Task: estimate the r2SCAN+rVV10 result for C10H12O14Y2 in P-1.
Answer: calculated band-gap energy 4.12 eV